Within harmonic transition-state theory on optB88-vdW//rev-vdW-DF2, the reaction Al(CH3CH(CH2)CH3)2(CH3)* → Al(CH3CH(CH2)CH3)(CH3)* + CH3CH(CH2)CH3* on Al-terminated Al3Ti(110) (remark: the same calculation in rev-vdW-DF2 missed its lab check on barriers) is found to have a log10 of the forward rate coefficient in s⁻¹ at 200 °C of 9.5, a log10 of the forward rate coefficient in s⁻¹ at 300 °C of 10.0, a log10 of the forward rate coefficient in s⁻¹ at 400 °C of 10.3, a log10(k_rev/s⁻¹) at 300 °C, per site at unit coverages of 6.4 and a log10 of the reactive uptake coefficient per gas-surface collision at T = 300 °C of -0.4. Within scalar-relativistic r2SCAN, an isolated pair of neutral S and Sn atoms (lowest electronic state found) is found to have a HOMO level at 2 Å separation of -6.52 eV. the gas-phase reaction As(OEt)3 + HF → AsF(OEt)2 + EtOH was studied in PBE0-D3(BJ), where its size of the imaginary frequency along the reaction coordinate at the transition state equals 180 1/cm, its interatomic distance between fluorine and hydrogen in the transition state, for the bond that breaks equals 1.418 Å, its interatomic distance between arsenic and oxygen in the transition state, for the bond that breaks equals 2.052 Å, its O···H separation in the TS structure for the nascent bond equals 1.031 Å and its As···F separation in the TS structure for the nascent bond equals 2.091 Å. The etch step HBr(g) → Br (on 2 Sr) + H (on 1 O) (HBr splitting its H-Br bond, starting over Sr and O) on clean SrO-terminated (001) surface of tetragonal SrTiO₃ (1.21 nm² surface cell) was studied in r2SCAN+rVV10, where its change in zero-point energy from the separated reactants to the product equals 0.16 eV. A Ga atom (bonded to 4 O at 1.84 to 1.87 Å) (the lower in coupling of 2 such) in amorphous multicomponent oxide with In, Ga and Zn cations in a mole ratio of 2:2:1 (pristine, quenched model 5) was studied in HSE06 on r2SCAN geometries (remark: such values missed their lab check; a learned potential made the glass), where its ⁷¹Ga quadrupole coupling constant (C_Q) equals -10.5 MHz. Within r2SCAN+rVV10, a C atom (in C4F5; bonded to 2 C and F) of reacted hexafluorobutadiene (split into C4F5 (on Ti) and F (on Ti)) on bare, unpassivated (100) TiN (0.86 nm⁻² coverage) (remark: other products may be lower) is found to have a shortest C–C bond length of 1.33 Å, a max. C-C bond distance of 1.43 Å, a C-F bond distance of 1.42 Å and a height z (z = 0 at the top heavy atom of the adsorbate-free surface) of 2.8 Å. chlorine atom replacing sulfur in a free-standing 2H-WS₂ monolayer was studied in dielectric-dependent range-separated hybrid r2SCAN (remark: such values missed their lab check), where its (+/0) thermodynamic transition level above the valence band edge equals 1.79 eV, its (+/0) thermodynamic transition level below the conduction band edge equals 1.13 eV, its ε(+1/0) − E_vac equals -4.64 eV, its (0/−) thermodynamic transition level above the valence band edge equals 2.70 eV, its (0/−) thermodynamic transition level below the conduction band edge equals 0.23 eV and its ε(0/-1) − E_vac equals -3.74 eV. Na on Zn's site next to Si on Zn's site in wurtzite ZnO (P63mc) (charge +1, atom: Na with 4 O at 2.16 to 2.26 Å, part of the defect) was studied in HSE06 ΔSCF on r2SCAN geometries (remark: such values missed their lab check, which had only other elements), where its Na 1s core-level binding energy shift relative to substitutional Na on the Zn site in charge state -1 equals 1.10 eV. the gas-phase reaction GaH2(iPr) → GaH2 + iPr was studied in ωB97M(2)//PBE0-D3(BJ) (remark: not checked against measurements), where its BDE at 298 K equals 283.6 kJ/mol. Within HSE06 on r2SCAN+rVV10 geometries, antipolar orthorhombic (Pbca) ZrO₂ doped with 3.12 cat.% Sr, charge-compensated by oxygen vacancies on 1.56% of the O sites (in-plane lattice fixed to the polar phase's (001) plane at +3% biaxial strain, most stable orientation of this phase, one Zr₃₁SrO₆₃ special quasirandom structure) (remark: not checked against measurements) is found to have an energy of the highest filled state with respect to the polar Pca2_1 film's, with the anions as the alignment reference of -0.11 eV and a CBM position referenced to the CBM of the polar Pca21 film, using anion alignment of 0.20 eV. Within LDA on r2SCAN+rVV10 geometries, Mg substituting for Al at the 180° domain wall on (112̄0) in wurtzite AlN ((11-20) armchair IDB, defect in the -1 charge state, 107 Å² of wall per defect, wall constrained to stay flat while moving) (remark: not checked against measurements) is found to have a barrier to domain-wall motion in the defect-free reference, same wall area of 1.946 eV. The reaction Ru(cymene)(chd·H)* + H2 → Ru(chd·H)(H2)* + cymene (with further changes of bonds) on methylated amorphous SiO2 (a model of SiOCH), with 2.8 Si-CH3 and 1.4 OH per nm², carrying the product of O-H* + Ru(cymene)(chd) → O-Ru(cymene)(chd·H)* (1.45 nm² supercell) was studied in HSE06-D3(BJ)//r2SCAN+rVV10 (remark: not checked against measurements; a lower path may exist; one patch of a glass that a learned potential made; the slab may have a lower form), where its reaction barrier from the adsorbed state equals 1.35 eV and its apparent barrier (transition state vs. separated reactants) equals 1.26 eV. the GeH₂(SiH₃)-SiH₃ + HO₂⁻ reaction in aqueous solution (Ge–Si bond oxidation, SiGe cluster model) (2 more waters included explicitly, 1 mol dm⁻³ etchant, oxidation proceeds stepwise) was studied in ωB97M-V/SMD//B3LYP-D4 (remark: this method missed its lab check; ωB97M-V's barriers for Ge and SiGe are far above those from measured etch rates), where its gas-phase electronic term ΔE‡_gas of the Gibbs energy of activation at 25 °C equals -106.1 kJ/mol, its implicit-solvent correction to the activation free energy at 25 °C equals 96.8 kJ/mol, its vibrational zero-point term in the activation Gibbs energy at T = 25 °C equals 6.7 kJ/mol, its thermal enthalpy component of the free energy barrier at 25 °C equals -1.1 kJ/mol and its −TΔS‡ at 25 °C equals 52.5 kJ/mol. The 36 Zn atoms in amorphous In-Zn oxide (In:Zn = 1:1) (defect-free, quenched sample 3) was studied in r2SCAN with semicore states (remark: such values missed their lab check; a learned potential made the glass), where its absolute zinc-67 quadrupolar coupling C_Q averaged over all zinc atoms equals 19.6 MHz, its mean absolute ⁶⁷Zn C_Q of the 26 ZnO4 sites equals 21.0 MHz and its mean absolute ⁶⁷Zn C_Q of the 10 ZnO5 sites equals 15.9 MHz. the gas-phase reaction Co(acac)(C2H4)2 → Co(C2H4)2 + acac (acac: acetylacetonato) was studied in ωB97M-V//PBE0-D3(BJ) (remark: not checked against measurements; a ground state's spin is unsure; spin-contaminated), where its BDE at 298 K equals 340.6 kJ/mol, its Gibbs free energy change of the reaction at 298 K and 1 bar equals 285 kJ/mol, its Gibbs free energy change of the reaction at 500 K and 1 bar equals 246 kJ/mol and its Gibbs free energy change of the reaction at 700 K and 1 bar equals 208 kJ/mol. Within transition-state theory on ωB97M-V//r2SCAN+rVV10 with a CCSD(T) cluster correction, the reaction N-H* + GaEt3 → N-GaEt2* + C2H6 (first ligand exchange) on β-Si3N4(0001) with 6.0 NH2 and 6.0 NH per nm² (1.50 nm² cell) (remark: r2SCAN+rVV10 missed its lab check on barriers) is found to have a log10 k (s⁻¹) for barrier crossing from the adsorbed state, 100 °C of -7.1, a log10 k (s⁻¹) for barrier crossing from the adsorbed state, 200 °C of -3.0, a log10 k (s⁻¹) for barrier crossing from the adsorbed state, 300 °C of -0.2 and a log10 k (s⁻¹) for barrier crossing from the adsorbed state, 400 °C of 1.7. gaseous ScBr2(NH2) (name: amidodibromoscandium) was studied in binary-encounter-Bethe (BEB) theory on Hartree-Fock orbitals with an ωB97M-V threshold (remark: not checked against measurements; Hartree-Fock's electronic state may differ from DFT's), where its total electron ionization cross section at 100 eV equals 13.1 Å², its total electron ionization cross section at 200 eV equals 10.0 Å², its total electron ionization cross section at 500 eV equals 5.75 Å² and its total electron ionization cross section at 1000 eV equals 3.45 Å². the second transition state in the aqueous cleavage of the Si-H bond of Si-H on the dimer of a nine-atom cage cut from Si(100) and capped with H (a cluster model of silicon) by OH⁻ (3 further explicit waters, etchant at 1 mol/L, associative path; at this point: Si-H breaks) was studied in ωB97M-V/SMD//B3LYP-D4, where its Wiberg index of the scissile Si–H bond to the leaving group equals 0.16, its intrinsic atomic orbital partial charge on the central silicon atom equals 0.58 e and its IAO charge on the leaving H equals -0.43 e. W-site Ge in amorphous WN (site average) was studied in RPBE on r2SCAN geometries (remark: not checked against measurements; a learned potential made the glass; some hops don't start from their lowest state; only 2 sites gave a value; sites were chosen for an easy hop of the host's atom), where its defect-pair binding energy with a neighbouring V_W (positive: attractive, negative: repulsive) equals -0.24 eV and its Em (hop into adjacent W vacancy) equals 0.52 eV. Within r2SCAN, a Zn atom (bonded to 4 O; 2.78 Å from the defect) at interstitial H (charge +1; as a hydroxyl; nearest metals In at 2.7 Å, Zn at 2.8 Å, In at 2.8 Å, In at 3.1 Å and In at 3.1 Å) in melt-quenched amorphous InGaZnO₄ (quench rate 270 K/ps) (remark: such values missed their lab check; a learned potential made the glass; includes a lasting rearrangement of the glass) is found to have a C_Q(⁶⁷Zn) of 24.9 MHz and an EFG asymmetry parameter η of 0.73. Cu_3 cluster on the clean α-Al₂O₃(0001) surface (lowest-energy non-flat-lying structure) was studied in r2SCAN+rVV10, where its shortest Cu-Cu internuclear distance in the cluster equals 2.26 Å, its distance to the nearest surface O atom equals 2.06 Å, its qB(cluster) equals 0.00 e, its total Hirshfeld spin moment of the cluster equals 0.7 Bohr magnetons and its cluster adhesion energy referenced to the unrelaxed gas-phase cluster in its supported shape (positive means bound) equals 3.07 eV. Within r2SCAN+rVV10, an unsupported w-AlN(0001) film (P6_3mc, 6 cation layers) (2×2 slab, positive and negative faces covered with NH₂⁻ and H⁺, respectively, at 3 per 33 Å² each) (remark: not checked against measurements) is found to have an out-of-plane distance between metal-ion layers 1 and 2, numbered from the positively poled face of 2.498 Å, an out-of-plane distance between metal-ion layers 2 and 3, numbered from the positively poled face of 2.496 Å, an out-of-plane distance between metal-ion layers 3 and 4, numbered from the positively poled face of 2.496 Å, an out-of-plane distance between metal-ion layers 4 and 5, numbered from the positively poled face of 2.496 Å and an out-of-plane distance between metal-ion layers 5 and 6, numbered from the positively poled face of 2.500 Å. zinc and hafnium co-doped zinc blende GaN, 4.17 at.% Zn and 4.17 at.% Hf on the cation sublattice (zero stress, one Ga₄₄Zn₂Hf₂N₄₈ special quasirandom structure (SQS)) was studied in HSE06 on r2SCAN+rVV10 geometries (remark: not checked against measurements), where its ΔE_VBM with respect to the wurtzite phase (aligned at anion sites) equals 0.37 eV and its CBM offset from the wurtzite phase with alignment at the anions equals -0.20 eV. Within rev-vdW-DF2, the reaction Ta(N(CH3)2)5(g) + Si2Cl6(g) + 1/2 H2(g) → TaSi2(s) + 5 HCN(g) + 5 CH4(g) + 6 HCl(g) (remark: this method missed its lab check, putting depositions too far uphill) is found to have a ΔE_rxn (electronic) of 10.50 eV, a Gibbs free energy of reaction at 200 °C and 1 bar partial pressure of each gas of -0.30 eV, a Gibbs free energy of reaction at 300 °C and 1 bar partial pressure of each gas of -2.28 eV and a Gibbs free energy of reaction at 400 °C and 1 bar partial pressure of each gas of -4.24 eV.